First-principles data

corundum (Al2O3), Cl_O–Ge_Al complex, charge -1, spin 1/2, about C1 symmetry, nucleus: Cl with 3 Al at 2.12 to 2.22 Å and 1 Ge at 2.65 Å, part of the defect, 2.65 Å from the atom with the most spin by DD-PBE0 on HSE06 geometries (remark: the isotropic part lacks core polarization) -> ³⁵Cl isotropic hyperfine coupling constant 37.9 MHz, axial part b of the chlorine-35 hyperfine interaction (where A∥ = a + 2b) 4.37 MHz
beta-Ga2O3 (C2/m), Cl on O's site next to Fe on Ga's site, charge +1, spin 5/2, on the O site with 3 Ga at a mean 1.91 Å and the Ga site with 6 O at a mean 2.00 Å, about C1 symmetry, nucleus: Cl with 2 Ga at 2.27 to 2.40 Å and 1 Fe at 2.40 Å, part of the defect, 2.4 Å from the atom with the most spin by HSE06 (remark: the isotropic part lacks core polarization; in a test radical the isotropic part was over 25% off the all-electron value) -> ³⁵Cl isotropic hyperfine coupling constant 7.37 MHz, axial part b of the chlorine-35 hyperfine interaction (where A∥ = a + 2b) 2.48 MHz
m-ZrO2, Cl_O–N_O complex, charge +3, spin 1/2, on the O site with 3 Zr at a mean 2.09 Å and the O site with 3 Zr at a mean 2.09 Å, about C1 symmetry, nucleus: Cl with 4 Zr at 2.45 to 2.97 Å and 3 O at 2.62 to 2.80 Å, part of the defect, 2.99 Å from the atom with the most spin by r²SCAN on HSE06 geometries (remark: the isotropic part lacks core polarization; in a test radical the isotropic part was over 25% off the all-electron value) -> ³⁵Cl isotropic hyperfine coupling constant 4.22 MHz, axial part b of the chlorine-35 hyperfine interaction (where A∥ = a + 2b) 1.34 MHz
4H-SiC (P63mc), Cl on C's site next to Sc on Si's site, 4H polytype, charge +1, spin 1/2, on the quasi-cubic site of C and the quasi-cubic site of Si, about Cs symmetry, nucleus: Cl with 3 Si at 2.24 to 2.53 Å and 1 Sc at 2.49 Å, part of the defect, 2.53 Å from the atom with the most spin by PBEsol on HSE06 geometries (remark: the isotropic part lacks core polarization; in a test radical the isotropic part was over 25% off the all-electron value) -> ³⁵Cl isotropic hyperfine coupling constant 95.5 MHz, axial part b of the chlorine-35 hyperfine interaction (where A∥ = a + 2b) 1.43 MHz